| Compound | System | Functional | Result |
|---|---|---|---|
| bare Cu2O(111) | recoil ejection of O from the surface, kick along the outward normal to the O atom, which has 4 O-Cu bonds to the surface and lies 1.14 Å below the highest atom, 1.24 nm² cell at 0 K, one trajectory after a recoil of 7.456 eV | r2SCAN molecular dynamics | O rise (t = 5.78 fs) 0.54 Å; O rise (t = 11.86 fs) 1.08 Å; O rise (t = 17.33 fs) 1.52 Å; O rise (t = 25.28 fs) 2.05 Å; O rise (t = 36.19 fs) 2.57 Å; O rise (t = 48.06 fs) 3.01 Å |
| clean MgO(100) surface | recoil ejection of O from the surface, kick 50° from the outward normal at a random open azimuth to the O atom, which has 5 O-Mg bonds to the surface and is outermost, 1.41 nm² cell at 0 K, one trajectory after a recoil of 13.41 eV | r2SCAN molecular dynamics | O rise (t = 55.8 fs) 3.56 Å; O rise (t = 67.3 fs) 4.02 Å |
| initially adsorbate-free Al(100) slab with O added at an areal density of 6.3 nm⁻² | recoil ejection of O from the surface, kick along the outward normal to the O atom, which has 3 O-Al bonds to the surface and is outermost, 1.27 nm² cell at 0 K, one trajectory after a recoil of 11.14 eV | r2SCAN molecular dynamics | O rise (t = 4.72 fs) 0.54 Å; O rise (t = 9.95 fs) 1.07 Å; O rise (t = 15.13 fs) 1.51 Å; O rise (t = 22.81 fs) 2.04 Å; O rise (t = 32.21 fs) 2.57 Å; O rise (t = 41.24 fs) 3.01 Å |
| rearranged form of fluorinated β-Ga2O3(010), with terminal F and bridging F | recoil ejection of O from the surface, kick 25° from the outward normal at a random open azimuth to the O atom, which has 3 O-Ga bonds to the surface and lies 1.75 Å below the highest atom, 1.37 nm² cell at 0 K, one trajectory after a recoil of 10.05 eV | r2SCAN molecular dynamics | O rise (t = 5.84 fs) 0.57 Å; O rise (t = 11.61 fs) 1.06 Å; O rise (t = 19.47 fs) 1.56 Å; O rise (t = 30.79 fs) 2.08 Å; O rise (t = 42.23 fs) 2.52 Å; O rise (t = 58.51 fs) 3.04 Å |